* Y₄N₂SeS₂ (C2/m, monoclinic), hole transport: HSE06 + spin-orbit coupling 900 K Seebeck coefficient when doped to 1e+18 carriers per cubic centimeter 633 μV/K, 900 K Seebeck coefficient when doped to 1e+19 carriers per cubic centimeter 436 μV/K, 900 K Seebeck coefficient when doped to 1e+20 carriers per cubic centimeter 243 μV/K, 900 K Seebeck coefficient when doped to 1e+21 carriers per cubic centimeter 78 μV/K
* InCl (Cmcm, orthorhombic), electrons in the conduction band: HSE06 + spin-orbit coupling 900 K Seebeck coefficient when doped to 1e+18 carriers per cubic centimeter -617 μV/K, 900 K Seebeck coefficient when doped to 1e+19 carriers per cubic centimeter -419 μV/K, 900 K Seebeck coefficient when doped to 1e+20 carriers per cubic centimeter -229 μV/K, 900 K Seebeck coefficient when doped to 1e+21 carriers per cubic centimeter -83 μV/K
* Al₂Ag₂Te₃S (C2, monoclinic), hole transport: r2SCAN + spin-orbit coupling 900 K Seebeck coefficient when doped to 1e+18 carriers per cubic centimeter 697 μV/K, 900 K Seebeck coefficient when doped to 1e+19 carriers per cubic centimeter 500 μV/K, 900 K Seebeck coefficient when doped to 1e+20 carriers per cubic centimeter 310 μV/K, 900 K Seebeck coefficient when doped to 1e+21 carriers per cubic centimeter 150 μV/K
* Cs₃VO₈C (Cm, monoclinic), hole transport: HSE06 + spin-orbit coupling (remark: The holes are so heavy that they may hop rather than move in bands, which the calculation assumes) 900 K Seebeck coefficient when doped to 1e+18 carriers per cubic centimeter 790 μV/K, 900 K Seebeck coefficient when doped to 1e+19 carriers per cubic centimeter 592 μV/K, 900 K Seebeck coefficient when doped to 1e+20 carriers per cubic centimeter 393 μV/K, 900 K Seebeck coefficient when doped to 1e+21 carriers per cubic centimeter 187 μV/K
* GeB3 (Imma), electrons: r2SCAN + spin-orbit coupling 900 K Seebeck coefficient when doped to 1e+18 carriers per cubic centimeter -663 μV/K, 900 K Seebeck coefficient when doped to 1e+19 carriers per cubic centimeter -465 μV/K, 900 K Seebeck coefficient when doped to 1e+20 carriers per cubic centimeter -268 μV/K, 900 K Seebeck coefficient when doped to 1e+21 carriers per cubic centimeter -89 μV/K
* Sr2Zn3(PO4)2(TeO3)2 (P21/c), electrons: r2SCAN + spin-orbit coupling 900 K Seebeck coefficient when doped to 1e+18 carriers per cubic centimeter -687 μV/K, 900 K Seebeck coefficient when doped to 1e+19 carriers per cubic centimeter -489 μV/K, 900 K Seebeck coefficient when doped to 1e+20 carriers per cubic centimeter -293 μV/K, 900 K Seebeck coefficient when doped to 1e+21 carriers per cubic centimeter -109 μV/K
* Bi₂Ge₂Se₅ (P3̄m1, trigonal), hole transport: r2SCAN + spin-orbit coupling (remark: The undoped crystal's own electrons and holes change the coefficient by 10 μV/K or more up to 10¹⁹ per cm³ at 600 K and up to 10²⁰ at 900 K, and the second set's often at heavier doping and lower temperature too. Those values hang on the gap, and on giving electrons and holes the same relaxation time. r2SCAN usually makes a gap too narrow. HSE06 gives these bands a gap of 0.39 eV) 900 K Seebeck coefficient when doped to 1e+18 carriers per cubic centimeter 83 μV/K, 900 K Seebeck coefficient when doped to 1e+19 carriers per cubic centimeter 155 μV/K, 900 K Seebeck coefficient when doped to 1e+20 carriers per cubic centimeter 287 μV/K, 900 K Seebeck coefficient when doped to 1e+21 carriers per cubic centimeter 133 μV/K
* BiSrBS₄ (C2/m, monoclinic), hole transport: HSE06 + spin-orbit coupling 900 K Seebeck coefficient when doped to 1e+18 carriers per cubic centimeter 648 μV/K, 900 K Seebeck coefficient when doped to 1e+19 carriers per cubic centimeter 450 μV/K, 900 K Seebeck coefficient when doped to 1e+20 carriers per cubic centimeter 258 μV/K, 900 K Seebeck coefficient when doped to 1e+21 carriers per cubic centimeter 98 μV/K